{"compound": "hydroxylated α-cristobalite SiO2(101) (single silanols, 4.9 OH/nm²)", "system": "reaction O-Sn(NMe2)(OH)2* + H2O → O-Sn(OH)3* + HNMe2 (co-reactant's ligand exchange; following O-H* + Sn(NMe2)4 → O-Sn(NMe2)3* + HNMe2 and then O-Sn(NMe2)3* + H2O → O-Sn(NMe2)2(OH)* + HNMe2 and then O-Sn(NMe2)2(OH)* + H2O → O-Sn(NMe2)(OH)2* + HNMe2; the grafted Sn is bonded to one O of the surface), cell area 1.63 nm²", "method": "transition-state theory on rev-vdW-DF2//r2SCAN+rVV10", "remark": "r2SCAN+rVV10 missed its lab check on barriers; the products lie above the transition state", "log10 of the rate constant (s⁻¹) for reaction from the adsorbed state at 100 °C": 11.6, "log10 of the rate constant (s⁻¹) for reaction from the adsorbed state at 200 °C": 11.9, "log10 of the rate constant (s⁻¹) for reaction from the adsorbed state at 300 °C": 12.0, "log10 of the rate constant (s⁻¹) for reaction from the adsorbed state at 400 °C": 12.2}
{"compound": "Si(111):H", "system": "reaction Si(SiH3)4(g) + H* → Si(SiH3)3* + SiH4(g) (exchange with a surface group; the two bonds swap partners) at a surface Si atom, 1.15 nm² supercell", "method": "transition-state theory on HSE06-D3(BJ)//r2SCAN+rVV10 with a ωB97M-V cluster correction", "remark": "not checked against measurements", "log10 of the rate constant in s⁻¹ from the adsorbed state at 400 °C": -6.4, "log10 of the rate constant in s⁻¹ from the adsorbed state at 600 °C": -2.0, "log10 of the rate constant in s⁻¹ from the adsorbed state at 800 °C": 0.8, "log10 of the rate constant in s⁻¹ from the adsorbed state at 1000 °C": 2.7}
{"compound": "bare Ge(100), with buckled dimers (p(2×2))", "system": "reaction SiCl4 → SiCl3* + Cl* (dissociative adsorption), 1.28 nm² supercell", "method": "transition-state theory on rev-vdW-DF2//r2SCAN+rVV10", "remark": "r2SCAN+rVV10 missed its lab check on barriers", "log10 of the rate constant in s⁻¹ from the adsorbed state at 300 °C": 8.6, "log10 of the rate constant in s⁻¹ from the adsorbed state at 400 °C": 9.1}
{"compound": "β-Si3N4(0001) surface with 6.0 NH2/nm² and 6.0 NH/nm²", "system": "reaction Fe(CO)5 → Fe(CO)4* + CO (neutral ligand's displacement), 1.50 nm² supercell", "method": "transition-state theory on ωB97M-V//r2SCAN+rVV10", "remark": "not checked against measurements", "log10 of the rate constant in s⁻¹ from the adsorbed state at 300 °C": -1.0, "log10 of the rate constant in s⁻¹ from the adsorbed state at 400 °C": 1.1}
{"compound": "m-HfO2(-111) surface, adsorbate-free", "system": "reaction AlMe2* → AlMe* + Me* (further dissociation; following AlMe3 → AlMe2* + Me*; the grafted Al is bonded to two O of the surface), cell area 1.31 nm²", "method": "transition-state theory on r2SCAN+rVV10", "remark": "not checked against measurements", "log₁₀(k/s⁻¹) for barrier crossing at 100 °C": 1.3, "log₁₀(k/s⁻¹) for barrier crossing at 200 °C": 3.6, "log₁₀(k/s⁻¹) for barrier crossing at 300 °C": 5.1, "log₁₀(k/s⁻¹) for barrier crossing at 400 °C": 6.2}
{"compound": "otherwise clean Si0.5Ge0.5(001)-2×1 with its in-plane lattice constant fixed to that of Si (strain −2.0%)", "system": "reaction Al(CH3)2* → AlCH3* + CH3* (decomposition of an adsorbed fragment; the group's CH3 moves to a surface Si atom that is three or more bonds from its site, and its Al atom bonds to a surface Si atom that is two bonds from its site) at the two atoms of one dimer (Si-Al(CH3)2 and Si-CH3), 2.36 nm² supercell", "method": "transition-state theory on rev-vdW-DF2//r2SCAN+rVV10", "remark": "r2SCAN+rVV10 missed its lab check on barriers; a state with two lone dangling bonds may have a lower, spin-polarized form; one random arrangement of the alloy; the surface rearranged as it relaxed", "log10(k/s⁻¹) from the start of the reaction path at 400 °C": 8.9, "log10(k/s⁻¹) from the start of the reaction path at 600 °C": 9.7, "log10(k/s⁻¹) from the start of the reaction path at 800 °C": 10.2, "log10(k/s⁻¹) from the start of the reaction path at 1000 °C": 10.6}